{"formula": "MoCo5", "sg": "Cmmm", "case": "+1.5% biaxial strain in the (100) plane", "xc": "r2SCAN meta-GGA", "electronic density of states near the Fermi level (within about 0.2 eV) [states/eV per atom]": 0.946, "spin polarization near EF [%]": -34.89, "maximum local spin moment [μ_B]": 1.721, "E_strained − E_unstrained [meV per atom]": 3.382, "average in-plane stress (tensile positive) [GPa]": 2.921}
{"formula": "tetragonal Co₄GaMg₃", "sg": "#123", "xc": "r2SCAN meta-GGA", "remark": "doubtful: it relaxed to a cell whose proportions differ from the given one's by over 8%", "electronic density of states near the Fermi level (within about 0.2 eV) [states/eV per atom]": 0.512, "spin polarization near EF [%]": -4.81, "Hill-averaged shear modulus GH [GPa]": 71.81, "Hill Young's modulus EH [GPa]": 171.9, "second-order elastic constant C11 [GPa]": 176.2, "second-order elastic constant C12 [GPa]": 36.12}
{"formula": "UIr2Ge2", "sg": "I4/mmm", "xc": "v2-sregTM", "remark": "not the ground state", "electronic density of states near the Fermi level (within about 0.2 eV) [states/eV per atom]": 1.002, "spin polarization near EF [%]": 53.29, "maximum local spin moment [μ_B]": 2.239}
{"formula": "Ta2Sn", "sg": "I4/mmm", "xc": "HSE06 hybrid DFT", "electronic density of states near the Fermi level (within about 0.2 eV) [states/eV per atom]": 0.319, "⟨vF⟩ [10⁵ m/s]": 6.393, "Hill-averaged shear modulus GH [GPa]": 96.59, "Hill Young's modulus EH [GPa]": 246.0, "second-order elastic constant C11 [GPa]": 272.1, "second-order elastic constant C12 [GPa]": 146.2}
{"formula": "tetragonal MnScSi", "sg": "#129", "xc": "r2SCAN meta-GGA", "electronic density of states near the Fermi level (within about 0.2 eV) [states/eV per atom]": 0.489, "spin polarization near EF [%]": -0.14, "Hill-averaged shear modulus GH [GPa]": 76.80, "Hill Young's modulus EH [GPa]": 188.8, "second-order elastic constant C11 [GPa]": 188.5, "second-order elastic constant C12 [GPa]": 100.8}
{"formula": "rhombohedral Pd₃Si₄", "sg": "#166", "xc": "HSE06 hybrid DFT", "electronic density of states near the Fermi level (within about 0.2 eV) [states/eV per atom]": 0.248}
{"formula": "Na2TaBiS6", "sg": "R-3", "xc": "SOGGA", "electronic density of states near the Fermi level (within about 0.2 eV) [states/eV per atom]": 0.593}
{"formula": "Ga5N4P", "sg": "I-4m2", "case": "on the lattice of Al5N4P", "xc": "vdW-DF2", "electronic density of states near the Fermi level (within about 0.2 eV) [states/eV per atom]": 0.039}
{"formula": "trigonal Si₂Te₃", "sg": "#162", "case": "shear strain of +0.75% between the [11̄00] and [112̄0] directions", "xc": "OFR2", "electronic density of states near the Fermi level (within about 0.2 eV) [states/eV per atom]": 0.374}
{"formula": "tetragonal Ag₃Hf₅", "sg": "#123", "case": "keeping the Hf₅Zn₃ lattice", "xc": "DFT (PBEsol)", "electronic density of states near the Fermi level (within about 0.2 eV) [states/eV per atom]": 0.681}
{"formula": "Mn2Pd3Ni", "sg": "C2/m", "case": "-1.6% uniaxial strain along [010]", "xc": "DFT (PBEsol)", "electronic density of states near the Fermi level (within about 0.2 eV) [states/eV per atom]": 0.729, "spin polarization near EF [%]": -12.55, "maximum local spin moment [μ_B]": 3.711, "E_strained − E_unstrained [meV per atom]": 1.346, "σ_uniaxial (tensile > 0) [GPa]": -1.862}
{"formula": "tetragonal AlCd₃Pt₄", "sg": "#139", "case": "keeping the Pt₄Zn₃Al lattice", "xc": "DFT (PBEsol)", "electronic density of states near the Fermi level (within about 0.2 eV) [states/eV per atom]": 0.212, "Hill-averaged shear modulus GH [GPa]": 102.0, "Hill Young's modulus EH [GPa]": 278.4, "second-order elastic constant C11 [GPa]": 443.3, "second-order elastic constant C12 [GPa]": 257.6, "second-order elastic constant C13 [GPa]": 315.8}
{"formula": "tetragonal AlRh₂Ta", "sg": "#123", "case": "uniaxial strain ε = -1% along [110]", "xc": "LAK", "electronic density of states near the Fermi level (within about 0.2 eV) [states/eV per atom]": 0.451, "⟨vF⟩ [10⁵ m/s]": 6.478}
{"formula": "tetragonal ordered LuSe₀.₈S₀.₂", "sg": "#139", "case": "-3% biaxial strain parallel to (001), zero out-of-plane strain", "xc": "HSE06 hybrid DFT", "electronic density of states near the Fermi level (within about 0.2 eV) [states/eV per atom]": 0.264}
{"formula": "monoclinic AgCuGa₂W₄", "sg": "#6", "xc": "DFT (PBEsol)", "electronic density of states near the Fermi level (within about 0.2 eV) [states/eV per atom]": 0.440}
{"formula": "orthorhombic Al₆MoW₂", "sg": "#21", "case": "pressurized to 6 GPa", "xc": "TM", "electronic density of states near the Fermi level (within about 0.2 eV) [states/eV per atom]": 0.683}
{"formula": "hexagonal MoS₂Se₂Ta", "sg": "#187", "case": "(0001) biaxial strain, ε = +1.6%", "xc": "rev-vdW-DF2", "electronic density of states near the Fermi level (within about 0.2 eV) [states/eV per atom]": 0.500, "E_strained − E_unstrained [meV per atom]": 6.894, "average in-plane stress (tensile positive) [GPa]": 3.502}
{"formula": "CoNiSn", "sg": "P-62m", "xc": "TASK", "electronic density of states near the Fermi level (within about 0.2 eV) [states/eV per atom]": 0.915}
{"formula": "tetragonal CuNpOP", "sg": "#129", "case": "uniaxial strain ε = +2.4% along [001]", "xc": "r2SCAN meta-GGA", "electronic density of states near the Fermi level (within about 0.2 eV) [states/eV per atom]": 0.943, "spin polarization near EF [%]": 87.97, "maximum local spin moment [μ_B]": 2.866, "E_strained − E_unstrained [meV per atom]": 3.344, "σ_uniaxial (tensile > 0) [GPa]": 2.831}
{"formula": "hexagonal BiCoSbY₆", "sg": "#174", "case": "+3% biaxial strain parallel to (101̄0), zero out-of-plane strain", "xc": "optB88-vdW", "remark": "doubtful: the average over energy may be far from the value at the Fermi level itself, and can even change the other way", "electronic density of states near the Fermi level (within about 0.2 eV) [states/eV per atom]": 1.323}
{"formula": "trigonal AgAu₃In₃Ni₃", "sg": "#156", "xc": "r2SCAN meta-GGA", "electronic density of states near the Fermi level (within about 0.2 eV) [states/eV per atom]": 0.450}
{"formula": "monoclinic Al₂Nb₂TaW₃", "sg": "#5", "case": "keeping the TaMo₂W₃Al₂ lattice", "xc": "DFT (PBEsol)", "electronic density of states near the Fermi level (within about 0.2 eV) [states/eV per atom]": 0.910}
{"formula": "Sc5HfLi4", "sg": "P4/mmm", "xc": "vdW-DF-cx", "electronic density of states near the Fermi level (within about 0.2 eV) [states/eV per atom]": 1.517}
{"formula": "monoclinic Ag₂CoLa₄", "sg": "#12", "case": "pressurized to 4 GPa", "xc": "vdW-DF3-opt2", "electronic density of states near the Fermi level (within about 0.2 eV) [states/eV per atom]": 0.916}